Computed values

formula; space group; method; result
Mg4Pd2CuAu; R-3m, no. 166; r2SCAN meta-GGA; "orbital-resolved DOS at EF for Pd 4d (eV⁻¹ per Pd atom) 0.16; orbital-resolved DOS at EF for Cu 3d (eV⁻¹ per Cu atom) 0.071; orbital-resolved DOS at EF for Au 5d (eV⁻¹ per Au atom) 0.054"
V2FeCo9; P4/mmm; r2SCAN meta-GGA; "orbital-resolved DOS at EF for V 3d (eV⁻¹ per V atom) 0.39; orbital-resolved DOS at EF for Fe 3d (eV⁻¹ per Fe atom) 0.34; orbital-resolved DOS at EF for Co 3d (eV⁻¹ per Co atom) 0.90"